DFT results

Within r²SCAN, Sn2AgPdBa in I-4m2 is found to have a Fermi-level density of states g(EF) in the presence of SOC of 0.48 per eV per atom.
Within r2SCAN+rVV10, C9H10N4O3 in P-1 is found to have a bulk modulus B of 13 GPa.